At the DFT (r2SCAN) level, InPt<sub>2</sub>Ca<sub>6</sub> [Immm, no. 71] shows a total magnetic moment per atom of 0.1 μB/atom. According to r2SCAN+U+rVV10, C<sub>4</sub>H<sub>14</sub>N<sub>2</sub>O<sub>10</sub>Te<sub>2</sub>V<sub>2</sub> [P2<sub>1</sub>/c, no. 14] has a number of 2p electrons per carbon atom in filled states of 3.0, an occupied C 2p band center relative to the valence band maximum of -4.34 eV, a number of 2p electrons per oxygen atom in filled states of 4.9, an occupied O 2p band center relative to the valence band maximum of -2.25 eV, a number of 5s electrons per tellurium atom in filled states of 1.4 and an occupied Te 5s band center relative to the valence band maximum of -7.86 eV. At the DFT (r2SCAN) level, Ti3NbMn [C2/m] shows an elastic stiffness C44 of 44.9 GPa, an elastic stiffness C55 of 52.1 GPa, an elastic stiffness C66 of 35.5 GPa, an elastic stiffness C15 of 0.3 GPa, an elastic stiffness C25 of -0.4 GPa and an elastic stiffness C35 of 7.3 GPa. According to r2SCAN+rVV10, Sb-121 Mossbauer data on LiSbO<sub>2</sub> [P2<sub>1</sub>/c, no. 14] has an average Mössbauer isomer shift (IS) referenced to InSb of -1.56 mm/s. At the r2SCAN+rVV10 level, Na2SbBr5 [C2] shows a first-neighbor distance r(Sb–Br) of 2.65 Å and a first-neighbor distance r(Na–Br) of 2.87 Å. According to r2SCAN+U, Na3CoO3 [P-1] has an elastic stiffness C45 of -4.0 GPa, an elastic stiffness C46 of 0.9 GPa and an elastic stiffness C56 of 1.0 GPa. At the r2SCAN+rVV10 level, TlRbIBr [P4/mmm, no. 123] shows an E(VB) − E(VB−1) of 1.08 eV. According to r2SCAN+rVV10, Cs<sub>2</sub>GeSe<sub>4</sub> [C2/m, no. 12] has an elastic stiffness C44 of 4.4 GPa, an elastic stiffness C55 of 9.9 GPa, an elastic stiffness C66 of 5.3 GPa, an elastic stiffness C15 of 3.9 GPa, an elastic stiffness C25 of 0.9 GPa and an elastic stiffness C35 of -1.8 GPa. At the DFT (r2SCAN) level, CoNbB<sub>4</sub> [P6/mmm, no. 191] shows an average Nb Bader charge of 1.48 e, an average Co Bader charge of 0.44 e and an average B Bader charge of -0.48 e. According to DFT (r2SCAN), Ga<sub>8</sub>PdLa<sub>2</sub> [P4/mmm, no. 123] has a number of 5d electrons per lanthanum atom in filled states of 2.6, an occupied La 5d band centre relative to E<sub>F</sub> of -2.68 eV, a number of 4f electrons per lanthanum atom in filled states of 0.2, an occupied La 4f band centre relative to E<sub>F</sub> of -1.46 eV, a number of 4d electrons per palladium atom in filled states of 9.2 and an occupied Pd 4d band centre relative to E<sub>F</sub> of -4.16 eV. According to DFT (r2SCAN), Au<sub>6</sub>Sr<sub>2</sub>Si<sub>3</sub> [P-62m, no. 189] (remark: metallic, and in good metals electrons carry most of the heat) has a K/G of 3.10, a P-wave velocity V<sub>P</sub> of 3.37 km s⁻¹, a sound velocity v<sub>T</sub> (shear mode) of 1.60 km s⁻¹, a mean sound velocity v<sub>m</sub> of 1.80 km s⁻¹, a Debye temperature (Θ<sub>D</sub>) of 195 K and a minimum lattice thermal conductivity of 0.48 W/m-K. According to DFT (r2SCAN), In<sub>6</sub>PdMg<sub>5</sub> [Immm, no. 71] has an interband imaginary permittivity ε″ at 0.5 eV of 127, an interband imaginary permittivity ε″ at 0.75 eV of 44, an interband imaginary permittivity ε″ at 1 eV of 25, an interband imaginary permittivity ε″ at 1.25 eV of 25, an interband imaginary permittivity ε″ at 1.5 eV of 31 and an interband imaginary permittivity ε″ at 2 eV of 20. At the r2SCAN+rVV10 level, HgN3 [P21/c] shows an E(VB) − E(VB−1) of 0.14 eV. According to DFT (r2SCAN), NiRu2B2 [P4/mbm] has a number of 3d electrons per nickel atom in filled states of 8.7, an occupied Ni 3d band centre relative to E<sub>F</sub> of -2.55 eV, a number of 4d electrons per ruthenium atom in filled states of 7.2, an occupied Ru 4d band centre relative to E<sub>F</sub> of -3.61 eV, a number of 2p electrons per boron atom in filled states of 2.5 and an occupied B 2p band centre relative to E<sub>F</sub> of -5.44 eV. According to DFT (r2SCAN), NiIrSn2 [Pnnm] has a number of 5p electrons per tin atom in filled states of 2.6 and an occupied Sn 5p band centre relative to E<sub>F</sub> of -3.48 eV. At the hybrid DFT (HSE06) level, AgCrTiS4 [P2/m] shows a theoretical band gap of 1.0 eV. At the DFT (r2SCAN) level, CoMnP<sub>2</sub> [Pmc2<sub>1</sub>, no. 26] shows a total magnetic moment per atom of 0.0 μB/atom. At the r2SCAN+U level, WCuBa<sub>2</sub>O<sub>6</sub> [I4/mmm, no. 139] shows a first-neighbor distance r(W–O) of 1.91 Å, a first-neighbor distance r(Cu–O) of 2.00 Å and a first-neighbor distance r(Ba–O) of 2.79 Å. At the DFT (r2SCAN) level, Al<sub>2</sub>CuNi<sub>3</sub>Hf<sub>2</sub> [P3m1, no. 156] shows an incompressibility of 163 GPa. At the DFT (r2SCAN) level, HgMnS<sub>4</sub>C<sub>4</sub>N<sub>4</sub> [I-4, no. 82] shows a K/G of 2.00, a P-wave velocity V<sub>P</sub> of 2.27 km s⁻¹, a sound velocity v<sub>T</sub> (shear mode) of 1.24 km s⁻¹, a mean sound velocity v<sub>m</sub> of 1.39 km s⁻¹, a Debye temperature (Θ<sub>D</sub>) of 151 K and a minimum lattice thermal conductivity of 0.36 W/m-K. According to DFT (r2SCAN), Ir<sub>6</sub>HfSc [P4/mmm, no. 123] has an average imaginary part of the interband relative permittivity (800–2500 nm) of 46. According to DFT (r2SCAN), tetragonal Mo<sub>2</sub>N has a R(450 nm) of 57 %, a R(550 nm) of 58 %, a R(633 nm) of 53 % and a R(650 nm) of 53 %. According to r2SCAN+rVV10, C7H7N5S [C2/c] has an average electron effective mass of 4.80 mₑ. At the DFT (r2SCAN) level, CuRhB [Fdd2, no. 43] shows a first-neighbor distance r(Rh–B) of 2.03 Å and a first-neighbor distance r(Cu–B) of 2.16 Å.